DFT results

[harmonic transition-state theory on rev-vdW-DF2] elementary step CH3* → CH2* + H* over Ru(0001) in the presence of 6.9 preadsorbed CH3 species per nm², surface cell area 1.02 nm² (remark: this method missed its lab check on clean surfaces' barriers): log10(k1/s⁻¹), forward step, T = 200 °C = 7.2, log10(k1/s⁻¹), forward step, T = 300 °C = 8.2, log10(k1/s⁻¹), forward step, T = 400 °C = 8.9, log10 of the backward rate constant in site⁻¹ s⁻¹ at 300 °C and unit coverages = 9.9
[transition-state theory on r2SCAN+rVV10] bare W(110), tetrakis(ethylmethylamido)hafnium adsorbed on a full inhibitor layer of pyridine (bound by pyridine → C5H4N* + ½ H2; 4.7 per nm²), less one molecule per cell,, 1.48 nm² cell, gas at 10 Pa (remark: not checked against measurements; with estimated vibrations): log10 θeq of the intact molecule at 250 °C, neglecting reactions = -6.5
[r²SCAN] GaSb [F-43m], slip by 1/2[110] on (001), between atomic planes 1.53 Å apart (remark: not checked against measurements): unstable stacking fault energy γ_usf with relaxation only normal to the slip plane = 1620 mJ/m², fractional slip displacement at the energy maximum, relaxed only along the plane normal = 0.5, maximum restoring stress, relaxation along the plane normal only = 13.86 GPa
[PBEsol] a single Cu adatom on Cu(100) with Au in a quarter of its top layer (remark: not checked against measurements; the added element's arrangement is assumed): minimum activation energy for surface diffusion by hopping = 0.643 eV, Ea (exchange mechanism, adatom with surface atom) = 0.655 eV
[optB88-vdW//rev-vdW-DF2] MoO2Cl2* → MoOCl2* + O* on Mo(110) precovered with 7.1 NH/nm², surface cell area 1.12 nm² (remark: the same calculation in rev-vdW-DF2 missed its lab check on clean surfaces' barriers; the layer rearranges into a higher form than its reference, and a lower one may exist; an adsorbed state may be short-lived; it may split as it lands; the layer has a lower arrangement that the search missed; the search may have missed a lower arrangement of the layer): ETS − EIS, with the adsorbed reactant as initial state = 0.42 eV
[r2SCAN-D4/SMD//B3LYP-D4] aqueous oxidation of the Si-C bond of Si(OH)3-CH2SiH3 (a cluster model of SiC or SiCO) by H2O2, 3 more waters included explicitly, 1 mol dm⁻³ etchant, oxidation proceeds stepwise (remark: this method missed its lab check; the change with temperature is unreliable): base-10 logarithm of the per-bond Eyring rate in s⁻¹ at 80 °C and an etchant concentration of 1 mol L⁻¹ = -5.8
[HSE06] m-HfO2, nearest-neighbor Mg_Hf–N_O pair, most stable configuration of each charge state (remark: not checked against measurements): lowest principal value of the force dipole tensor at defect charge q = +1, Fermi level at the top of the valence band (positive when it dilates the crystal) = -3.0 eV, intermediate principal value of the elastic dipole tensor (positive = expansive) for charge state +1, Fermi level at the VBM = 5.2 eV, most positive principal value of the elastic dipole tensor for charge state +1, Fermi level pinned at the VBM (positive for an expansive defect) = 9.8 eV
[HSE06-D3(BJ)//r2SCAN+rVV10] hydroxylated α-cristobalite SiO2(101) with 4.9 single silanols per nm², reaction Ge-O-H* + HfCl4 → Ge-O-HfCl3* + HCl (next cycle's ligand exchange; following O-H* + GeCl4 → O-GeCl3* + HCl and then O-GeCl3* + H2O → O-GeCl2(OH)* + HCl and then O-GeCl2(OH)* + H2O → O-GeCl(OH)2* + HCl and then O-GeCl(OH)2* + H2O → O-Ge(OH)3* + HCl; the grafted Ge is bonded to one O of the surface), 1.63 nm² surface cell (remark: r2SCAN+rVV10 missed its lab check on barriers): activation energy with respect to the adsorbed reactant = 0.95 eV, ETS − E(separated reactants) = -0.54 eV, activation energy of the reverse reaction starting from the adsorbed products = 0.25 eV, Ea,overall incl. desorption (largest energy increase from any state to a later one) = 1.15 eV